Simulation summary

Q: What does r²SCAN+rVV10 give for the reaction Mg-O + H2 → Mg-H + H-O of one molecule with one Mg-O bond in MgSiO3 glass (at one 2.01 Å bond picked for a low transition state, with the attacked Mg bonded to 4 O, and the leaving O to 1 Si and 3 Mg at angles of 88°, 91° and 122° to the bond, with the molecule beside it, before it reacts) (remark: a learned potential made the glass)?
A: The d(Mg–O) between the attacked and leaving atoms is 2.01 Å, the Mg–H distance (attacked atom to the molecule's attacking atom) is 2.10 Å, the distance between the attacking H of the molecule and the transferred H is 0.75 Å and the interatomic distance between the departing O and the migrating H is 3.40 Å.